First-principles data

Compound, Symmetry, System, Functional, N(E) within ~0.4 eV of E_F [states/eV per atom]
monoclinic Mo2Ge3, C2/m, "neutral germanium vacancy (V_{Ge}) (site 3 of 3), 30-atom cell", HSE06, 0.365
Ir3Ni, Pmmm, "neutral Ni-on-Ir antisite (next to 10 Ir and 2 Ni), 32-atom cell", r2SCAN+SOC, 1.156
tetragonal Ru6CoAg, P4/mmm, "gold-for-cobalt substitution (Au_{Co}), 1 in 4", PBEsol, 1.330
Pd6Ag7Hg, C2, -, PBEsol, 0.409